DFT results

Formula; Space group; Method; Result
Sc2IrSi2; C2/m; r2SCAN; "⟨q_Bader⟩(Sc) 1.55 e; ⟨q_Bader⟩(Ir) -2.09 e; ⟨q_Bader⟩(Si) -0.51 e"
MnAu12Al6; R-3; r2SCAN; on-site magnetic moment m_Mn 4.35 Bohr magnetons
FeAuCl5; P-1; HSE06; calculated direct gap Eg^dir 0.65 eV
Sr5FeTi4O15; C2/m; r2SCAN+U; "NN Fe–O separation 1.84 Å; NN Ti–O separation 1.88 Å; NN Sr–O separation 2.72 Å"
Rb2TlMn2Cl7; I4/mmm; HSE06; calculated band gap 5.37 eV
La4RhPtAu2; P2/m; r2SCAN; DOS(EF) (with SOC) 0.57 per eV per atom
Cs2PbCl4; I4/mmm; r2SCAN+rVV10; E_form -1.95 eV/atom
Zn2GaAl4; R-3m; r2SCAN; (ρλ)_max (worst transport axis) 6.69 ×10⁻¹⁶ Ω m²